Simulation summary

Mg$_3$Se$_2$S (No. 6) / r²SCAN / energy of mixing from MgSe and MgS in the R3m structure 6.252 meV/atom